Computed values

crystal; system; functional; remark; result
an isolated pair of neutral Ca and In atoms; lowest electronic state found, classical scattering by the repulsive part of the potential, by centre-of-mass energy; scalar-relativistic CCSD(T); not checked against measurements; "cross section for momentum transfer at an energy of 100 eV 4.60 Å²; cross section for momentum transfer at an energy of 300 eV 2.68 Å²; cross section for momentum transfer at an energy of 1000 eV 1.40 Å²; cross section for momentum transfer at an energy of 3000 eV 0.701 Å²"
Hf0.5Zr0.5O2 with molybdenum on 12.5% of its cation sites and charge-compensating vacancies on 6.25% of its cation sites, in the polar orthorhombic Pca2_1 phase; cell relaxed to zero stress, single Zr14Hf12Mo4O64 SQS, lowest-energy polarization inversion path found with no imposed uniformity, 32 f.u.; DFT (LDA); not checked against measurements; polarization reversal barrier 21.9 meV per formula unit
the gas-phase reaction SiCl3N(CH3)2 → SiCl3N(CH2)(CH3) + H; -; rev-vdW-DF2//PBE0-D3(BJ); not checked against measurements; reaction enthalpy ΔrH at T = 298 K 384.5 kJ mol⁻¹
step SiF* + H* → HF* + Si* on the (111) facet of Rh; -; rev-vdW-DF2; not checked against measurements; ΔE_rxn (species adsorbed separately) 1.98 eV